First-principles data

Calculations on the reaction Rh(MeCp)(chd)* → Rh(MeCp)* + chd* on Rh(111) precovered with 5.7 NH per nm² (1.57 nm² cell, chd: 1,3-cyclohexadiene) with harmonic transition-state theory on RPBE//rev-vdW-DF2 (remark: DFT didn't follow the whole path; may be too fast, as any rise to the separated fragments isn't counted) yield a common logarithm of the reaction probability per surface collision from the gas phase at 300 °C, layer blocking not included of -20.6.
With r2SCAN+rVV10, we obtain for the reaction Si-O + HBr → Si-Br + H-O of one molecule with one Si-O bond in amorphous SiO₂ with one OH group per six Si atoms (Si₃₆O₇₅H₆ model) (representative scissile bond of 1.59 Å, attacked Si center 4-fold coordinated by O, departing O 2-fold by Si with a bond angle of 172°) (remark: the glass is a bond-switching model; the attacked bond doesn't fully break) a ZPE correction to the reaction energy (from the gas-phase molecule and pristine glass) of 0.15 eV.
With r2SCAN+rVV10, we obtain for an isolated SnO₂(001) slab of 6 cation planes built from the α-PbO₂-like Pbcn phase (2×1 slab supercell, top and bottom each binding 3 HF per 54 Å² cell, (hkl) in the 4.7 × 5.7 × 5.2 Å setting) (remark: not checked against measurements) a mean cation q_Bader (cation layer 1 from the surface, two-face average) of 2.60 e, a mean cation q_Bader (cation layer 2 from the surface, two-face average) of 2.59 e and a mean cation q_Bader (cation layer 3 from the surface, two-face average) of 2.59 e.
Calculations on a Cu substitutional on Zn in zinc-blende ZnS [F4̄3m] (overall spin moment 1 μB when the defect charge is 0, 0 μB when it is -1) with r2SCAN meta-GGA yield a mass-weighted displacement ΔQ between charge states 0 and -1 of 1.77 amu^½ Å and a maximum displacement of any atom between the q = 0 and q = -1 geometries of 0.08 Å.
Calculations on a Zn atom (bonded to 4 O; 3.91 Å from the defect) at an O vacancy holding two H (charge +2; as one H on metal and a hydroxyl; the missing O was bonded to 1 In, 1 Ga and 2 Zn; nearest metals Zn at 1.9 Å, Zn at 2.0 Å, Ga at 2.2 Å, In at 2.4 Å and Ga at 3.5 Å) in amorphous indium gallium zinc oxide with an atomic ratio of In:Ga:Zn = 1:4:1 with r2SCAN meta-GGA (remark: not checked against measurements; a learned potential made the glass; the structure isn't a minimum in HSE06; without the cell's charged background, about 0.2 eV higher per unit of positive charge; with the core hole its sign may differ) yield a Zn 1s binding energy shift in the initial-state approximation, relative to the Zn mean in the pristine film of 0.37 eV and a ΔE_B(Zn 1s, initial state) with respect to the same site in the defect-free cell of 0.09 eV.
Calculations on the band of the rock of CH3 bonded to N (the highest in wavenumber of 3 such; one mode per cell) at the reacting site after the step SiMe3* → SiMe2* + Me* (earlier: SiMe3(NMe2) dissociates at its bond to NMe2) on bare Ru(0001) (1.0 nm² cell) with r2SCAN+rVV10 (remark: the product may have lower forms) yield a weight of the assigned motion in the band of 75 %.
With TASK on r2SCAN geometries, we obtain for anatase TiO₂ (I41/amd) with a 0.781% F fraction on the O sublattice (4.6×10²⁰ cm⁻³) (neutral dopants in a periodic supercell, undoped r2SCAN lattice parameters, without SOC) (remark: not checked against measurements) a number of conduction electrons per impurity atom of 1.
With HISS, we obtain for near-interface N_O plus H in an a-HfO₂/a-InGa₃Zn₂O₈ stack (0.6 Å from interface 1 on the amorphous InGa₃Zn₂O₈ side) (remark: one site in one model; the passivant doesn't stay bonded at the defect; includes a wider rearrangement of the stack; an unsure charge correction; the same calculation in HSE06 missed its lab check) an E_t − E_v (+6/+5), a-InGa₃Zn₂O₈ of 2.43 eV.
With LAK on r2SCAN geometries, we obtain for an O atom (bonded to 1 In and 2 Ga at 1.89 to 2.10 Å) in a-In-Ga-O (cation ratio In:Ga = 1:5) (melt-quench model no. 4, without defects) (remark: such values missed their lab check; a learned potential made the glass) a nuclear quadrupole coupling constant C_Q of ¹⁷O of 5.68 MHz.
Calculations on Zn-doped wurtzite BeO with Zn on 41.7% of cation sites (zero stress, single Be₂₈Zn₂₀O₄₈ SQS, homogeneous polarization switching via the nonpolar h-BN-like phase) with r2SCAN meta-GGA (remark: the same calculation in r2SCAN+rVV10 missed its lab check; real films switch at far lower fields) yield an intrinsic switching field from the maximum slope of the energy path, forward of 34.7 MV/cm and an intrinsic switching field from the maximum slope of the energy path, backward of 33.4 MV/cm.
Calculations on a metal-ferroelectric-metal stack of (001)-oriented P4mm KNbO₃ and Ir(001) electrodes at zero bias (16 cation-plane slab terminated by NbO₂ at the bottom and KO at the top, Ir electrodes (fcc) strained in-plane to the film, abrupt interfaces, single domain, P up (away from the bottom interface)) with LDA on r2SCAN+rVV10 geometries (remark: not checked against measurements; sensitive to the k-mesh; a band edge is near the Fermi level in r2SCAN+rVV10, so carriers may spill into the film) yield an out-of-plane electric field in the film (negative when opposite to the polarization) of -0.8 MV/cm.
With GGA-PBEsol, we obtain for the band of the Hf-N stretch of NH bonded to three Hf (mixed with the antisymmetric Hf-O stretch of O bonded to three Hf; skeletal bend at Hf bonded to N and five O; the lower in wavenumber of 2 such; one mode per cell) at the reacting site after the step N-H* + HfCl4 → N-HfCl3* + HCl on aminated m-HfO₂(001) carrying 3.8 μ2-NH₂ and 3.8 μ2-OH per nm² (cell covering 1.1 square nanometres) (remark: not checked against measurements; the product may have lower forms; less sure, as it couples to atoms that were held; rough, from few k-points) an in-plane IR intensity per cell (x + y) of 390 km/mol.
Calculations on the vacancy–Mg complex (V_{O}–Mg_{Ti}) in antiferrodistortive strontium titanate (charge +1, spin 1/2, on the O site with 4 Sr and 2 Ti at a mean 2.49 Å, about C1 symmetry, nucleus: Mg with 5 O at 1.94 to 2.01 Å, part of the defect, 4.21 Å from the atom with the most spin) with HSE06 hybrid DFT (remark: this charge is never the stable one; some of the distortion may be the host's own; the isotropic part lacks core polarization) yield a ²⁵Mg HFC principal component A_ii (smallest in magnitude) of 0.03 MHz, a magnesium-25 hyperfine interaction along the principal axis of second-strongest coupling of 0.04 MHz and a ²⁵Mg HFC principal component A_ii (largest in magnitude) of -0.11 MHz.
Calculations on the reaction CO2* → CO* + O* on Ni-terminated δ-Ni2Si(100) (axes b < a < c) precovered with 5.7 CO per nm² (1.05 nm² cell) with RPBE//rev-vdW-DF2 (remark: the layer rearranges into a higher form than its reference, and a lower one may exist; it binds differently on the clean surface) yield a ΔE_a,app (covered − clean), with gas-phase reference states of 0.41 eV.
Calculations on one impact of a neutral 25 eV Ar atom on H/Si(111) at 1 ML on top Si sites with 7.8 H atoms per nm² swapped for Br (incident along the surface normal, aim point 0.1 Å from the topmost Si, trajectory 0.10 Å from Br (2.2 Å above the top) and 0.10 Å from a top Si, T = 0 K, depth measured down from the topmost host atom (negative above)) with r2SCAN molecular dynamics (remark: one trajectory, not a mean) yield an instantaneous penetration depth of the projectile at 48.1 fs of -4.31 Å.
With DD-PBE0 on HSE06 geometries, we obtain for the Li–Mg complex (Liᵢ–Mg_{Si}) in alpha-quartz silica [P3₂21] (charge +1, spin 1, about C2 symmetry, nucleus: O with 2 Si at 1.60 to 1.63 Å, 2.5 Å from the atom with the most spin, mean of 2 alike) (remark: the ground state is unsure) a Fermi contact hyperfine coupling a_iso of ¹⁷O of -5.65 MHz, a ¹⁷O anisotropic hfi parameter (A∥ − a)/2 of -4.09 MHz, a ¹⁷O nuclear quadrupole coupling e²Qq/h of -5.03 MHz and a spin density integrated over the atom's Voronoi cell of 0.040 electrons.
With HSE06 hybrid DFT, we obtain for an Er substitutional on Mo in molybdenite (molybdenum disulfide) [P6₃/mmc] (remark: not checked against measurements; 4f levels left out) a (2−/1−) charge transition level below the CBM of 0.49 eV.
Calculations on initially bare Ag(111), after adsorbing 6.9 F per nm² (0.86 nm² cell) with r2SCAN+rVV10 (remark: from a provisional projection) yield a ⟨ICOHP⟩ of intact Ag–Ag back bonds, before modification, surface Ag sites taking up 1 added F of -0.62 eV and a mean ICOHP of the intact Ag–Ag back bonds after modification, for surface Ag bonded to 1 added F of -0.60 eV.
Calculations on N₂H₄/Ir(111) with 1.9 acac nm⁻² preadsorbed (1.61 nm² cell, acac: acetylacetonate) with rev-vdW-DF2 yield a shortest N-Ir distance (adsorbate N, surface Ir) of 2.14 Å, a d_max(N-H) within the adsorbate of 1.04 Å and a d(N–N) in the adsorbate of 1.45 Å.
Calculations on an In atom (with a share of the trapped electrons; neighbours O at 2.19, 2.22, 2.23 and 2.23 Å; nearest metal Zn at 3.05 Å; 2.12 Å from the defect) at an O vacancy (charge 0; the missing O was bonded to 1 In and 3 Zn; nearest metals In at 2.1 Å, Zn at 2.2 Å, Zn at 2.5 Å, Zn at 2.7 Å and Zn at 3.1 Å) in a-In-Zn-O (cation ratio In:Zn = 1:5) with LAK ΔSCF on r2SCAN geometries (remark: not checked against measurements; a learned potential made the glass; it may ionize in a larger cell) yield a ΔE_B(In 3d) with respect to the pristine-film In average of -1.03 eV.
With ωB97X-D3(BJ), we obtain for gaseous LaH(NMe2)2 (name: bis(dimethylamido)hydridolanthanum) a La–H distance (center to ligand) of 2.191 Å, a La–N distance (center to ligand) of 2.275 Å, a ∠H–La–N of 119 deg and a ∠N–La–N of 121 deg.
With r2SCAN meta-GGA, we obtain for Ru diffusing interstitially in hexagonal titanium (Ti) [P6₃/mmc] a magnetic moment of Ru in the lowest-energy state of 0 μ_B, a defect relaxation volume in the ground state of 15.2 Å3 and a shortest Ru-Ti distance in the lowest-energy state of 2.31 Å.
With r2SCAN meta-GGA, we obtain for B_i near the a-Al₂O₃/a-InGa₃Zn₂O₈ interface (1.4 Å into the amorphous InGa3Zn2O8 from interface 2, bonded to 4 O at charge +3, bonded to 1 Ga + 2 O at charge +1, Fermi level at the VBM of amorphous InGa3Zn2O8, against α-rhombohedral B) (remark: one site in one model; includes a wider rearrangement of the stack; not checked against measurements) a formation energy of the +2 charge state of -3.23 eV.
Calculations on the reaction Al(N(CH3)2)(Me-amd)* → Al(Me-amd)* + N(CH3)2* on Al/Cu-terminated η2-CuAl(001) (axes b < c < a) (Me-amd: N,N'-dimethylacetamidinate) with harmonic transition-state theory on r2SCAN+rVV10//rev-vdW-DF2 (remark: the same calculation in rev-vdW-DF2 missed its lab check on barriers; the barrier may be too low, as DFT didn't follow the whole path) yield a log10(k_1/s⁻¹), forward step, T = 200 °C of -3.1, a log10(k_1/s⁻¹), forward step, T = 300 °C of -0.1, a log10(k_1/s⁻¹), forward step, T = 400 °C of 2.0 and a log10 of the reverse reaction rate per site in s⁻¹ at unit coverages and 300 °C of 6.3.
With rev-vdW-DF2, we obtain for the reaction CHNH2* → CHNH* + H* on Al-terminated Ni2Al3(10-11) a transition-state N–H bond length for the bond being broken of 1.50 Å, a modulus of the imaginary harmonic frequency of the transition structure on a rigid slab of 1209 1/cm, a Bader charge on the adsorbate in the transition state (net) of -1.96 e and a zero-point energy contribution to the forward activation barrier of -0.21 eV.
With r2SCAN + T-matrix and Boltzmann transport, we obtain for a Ge substitutional on Ga in rhombohedral indium gallium zinc oxide (ZnInGaO₄) [R3m] (ordered model, q = +1, n_def = 1×10²⁰ cm⁻³, without phonon-carrier scattering) (remark: this method missed its lab check on dopants that give free carriers; the defect's scattering is probably a little low; the real, disordered material conducts heat much less well) a c-axis lattice thermal conductivity κ_L at 300 K of 17.0 W/mK.
Calculations on the reaction Al(dmap)I* → Al(dmap)* + I* on Al/Cu-terminated θ-CuAl2(101) (dmap: 1-dimethylamino-2-propoxide) with r2SCAN+rVV10//rev-vdW-DF2 (remark: the same calculation in rev-vdW-DF2 missed its lab check) yield an intrinsic activation energy of the surface step, from the adsorbed reactant of 0.35 eV.
With r2SCAN meta-GGA, we obtain for an In atom (bonded to 6 O; 3.75 Å from the defect) at an O vacancy (charge 0; the missing O was bonded to 1 In, 1 Ga and 1 Zn; nearest metals Zn at 1.6 Å, Ga at 1.6 Å, In at 2.2 Å, Ga at 3.2 Å and Ga at 3.7 Å) in amorphous indium gallium zinc oxide with an atomic ratio of In:Ga:Zn = 3:2:1 (remark: such values missed their lab check, which had only other elements; a learned potential made the glass) a C_Q (e²qQ/h) of ¹¹⁵In of 243 MHz and a η_Q of 0.61.
With PBE0-D3(BJ) on r2SCAN+rVV10 geometries, we obtain for the reaction Si-N + H2 → Si-H + H-N of one molecule with one Si-N bond in Hf₂Si₂O₅N₂ glass (one site chosen for a low-lying product: 1.78 Å bond, attacked Si with 3 O and 1 N neighbors, leaving N with 3 Si neighbors, angles to the bond 116° and 120°) (remark: the same calculation in r2SCAN+rVV10 missed its lab check on reaction energies; a learned potential made the glass; the search is unsure in glasses with a metal) a reaction energy ΔE referenced to the isolated molecule and the bare glass, negative if favorable of -1.36 eV.
Calculations on hexagonal 2H-MoS₂ (P63/mmc) with S sites 2.08% occupied by Ge (7.7×10²⁰ dopants/cm³) (layered bulk, neutral dopants in a periodic supercell, undoped r2SCAN+rVV10 lattice parameters, without SOC) with HSE06 on r2SCAN+rVV10 geometries (remark: not checked against measurements) yield a host-core-aligned shift of the conduction band minimum (CBM) with doping of 0.008 eV, a spectral weight retained by the conduction band edge of 95 % and a Ge contribution to the conduction band minimum of 0.2 %.
With r2SCAN+rVV10//rev-vdW-DF2, we obtain for SiCH₃ on the Sc/Si-terminated ScSi(010) surface (c < a < b setting) (remark: the same calculation in rev-vdW-DF2 missed its lab check) an energy of formation from CH₄(g), SiH₄(g) and H₂(g) of -0.12 eV.
With r2SCAN+rVV10, we obtain for zinc and tungsten co-doped zinc blende GaN, 6.25 at.% Zn and 2.08 at.% W on the cation sublattice (unstressed, disorder represented by a single Ga₄₄Zn₃WN₄₈ quasirandom cell) (remark: not checked against measurements) an energy relative to the wurtzite phase of 2.8 meV per formula unit.